DFT results

* NbTaN2 (Cm), uniaxial strain ∥ [001]: -1.2%: DFT (PBEsol) average DOS within approximately ±0.4 eV of the Fermi level 0.133 states/eV per atom, strain energy E_s 2.243 meV/atom, uniaxial stress (+ tensile, − compressive) -5.237 GPa
* Si11C (Pm), +1% biaxial (001) strain at constant perpendicular cell length: DFT-LDA average DOS within approximately ±0.4 eV of the Fermi level 0.060 states/eV per atom
* Al4Zr3C6 (R-3m): PBE+rVV10L average DOS within approximately ±0.4 eV of the Fermi level 0.156 states/eV per atom
* simple cubic Sn: r2SCAN+D3(BJ) average DOS within approximately ±0.4 eV of the Fermi level 0.522 states/eV per atom
* ZrTi3Si8 (C222), +2% uniaxial strain along [100]: DFT (PBEsol) average DOS within approximately ±0.4 eV of the Fermi level 0.350 states/eV per atom, strain energy E_s 5.146 meV/atom, uniaxial stress (+ tensile, − compressive) 5.913 GPa
* W3MoSi8 (C2/m), +3% biaxial strain in the (001) plane: DFT (PBEsol) average DOS within approximately ±0.4 eV of the Fermi level 0.141 states/eV per atom, strain energy E_s 36.99 meV/atom, average in-plane stress (tensile positive) 13.98 GPa
* TaNb2VO8 (Pm), under +4.5% shear between [010] and [100]: WC average DOS within approximately ±0.4 eV of the Fermi level 0.474 states/eV per atom, spin polarization near the Fermi level 33.22 %, maximum spin magnetic moment on a single atom 1.764 Bohr magnetons
* Zr2Mo5CrN8 (P2/m), at 3 GPa: WC average DOS within approximately ±0.4 eV of the Fermi level 0.462 states/eV per atom
* Fe6LuGe3Si3 (P-6m2), FM spin arrangement: DFT (r2SCAN) average DOS within approximately ±0.4 eV of the Fermi level 0.444 states/eV per atom, spin polarization near the Fermi level -21.08 %, maximum spin magnetic moment on a single atom 2.169 Bohr magnetons
* ReWS2Se2 (Pm): r2SCAN+rVV10 average DOS within approximately ±0.4 eV of the Fermi level 0.379 states/eV per atom
* VMo3S8 (Pmm2): GFN1-xTB (tight binding) (remark: doubtful: it relaxed to a cell whose proportions differ from the given one's by over 8%) average DOS within approximately ±0.4 eV of the Fermi level 0.465 states/eV per atom, shear modulus (VRH average) 19.50 GPa, E_Hill 51.55 GPa
* L11 CoPt (R-3m), no spin: RPBE average DOS within approximately ±0.4 eV of the Fermi level 2.158 states/eV per atom
* W3NbS8 (Pmm2): rev-vdW-DF2 average DOS within approximately ±0.4 eV of the Fermi level 0.276 states/eV per atom
* WS2 (Pnma): GFN1-xTB (tight binding) average DOS within approximately ±0.4 eV of the Fermi level 0.546 states/eV per atom, energy difference ΔE with respect to the P42/mnm phase 94.40 meV/atom
* NiPdSi2 (P2_1/m), +1.5% biaxial (001) strain at constant perpendicular cell length: DFT (PBEsol) average DOS within approximately ±0.4 eV of the Fermi level 0.293 states/eV per atom, strain energy E_s 7.231 meV/atom, average in-plane stress (tensile positive) 5.698 GPa
* PtSSe (P3m1), P3m1 order with 60% unlike pairs: rev-vdW-DF2 (remark: doubtful: it relaxed to a cell whose proportions differ from the given one's by over 8%) average DOS within approximately ±0.4 eV of the Fermi level 0.171 states/eV per atom
* Nb3Ta3C2P4 (P-3m1): DFT (PBEsol) average DOS within approximately ±0.4 eV of the Fermi level 0.679 states/eV per atom
* CuO (Cmc21): DFT (PBEsol) average DOS within approximately ±0.4 eV of the Fermi level 1.036 states/eV per atom
* VAsBr (Cmmm), at 2 GPa: DFT (r2SCAN) average DOS within approximately ±0.4 eV of the Fermi level 0.480 states/eV per atom, spin polarization near the Fermi level 10.40 %, maximum spin magnetic moment on a single atom 1.905 Bohr magnetons
* Ta10Ge3Si3 (Fmm2), +2.4% uniaxial strain along [100]: DFT (PBEsol) average DOS within approximately ±0.4 eV of the Fermi level 0.384 states/eV per atom
* TiV2NbO8 (Cmmm): DFT (r2SCAN) average DOS within approximately ±0.4 eV of the Fermi level 0.295 states/eV per atom, spin polarization near the Fermi level 98.97 %, maximum spin magnetic moment on a single atom 1.142 Bohr magnetons
* PtSi5C5Sn (P3m1), uniaxial strain ∥ [1-100]: +2.4%: DFT (r2SCAN) average DOS within approximately ±0.4 eV of the Fermi level 0.111 states/eV per atom
* Ga5In5NiLa2 (I-4m2): AM05 average DOS within approximately ±0.4 eV of the Fermi level 0.384 states/eV per atom
* Nb5Ta3N8 (P3m1), ε_biax = +3% in the (0001) plane: DFT (PBEsol) average DOS within approximately ±0.4 eV of the Fermi level 0.128 states/eV per atom, strain energy E_s 44.12 meV/atom, average in-plane stress (tensile positive) 21.13 GPa